We ran r2SCAN on the barium iridium boride BaIr2B2 (space group I4/mmm, #139) and found that its volume is 17.8 Å³/atom.
When the strontium cobalt silicide Sr3Co4Si4 (space group I-43m, #217) is calculated with r2SCAN, the volume is 17.9 Å³/atom.
When Zr4RhGa (space group I422) is calculated with r2SCAN, the volume is 19.9 Å³/atom.
We ran r2SCAN on the Mn-Ni-Ir compound MnNiIr2 (space group I4/mmm, #139) and found that its volume is 13.1 Å³/atom.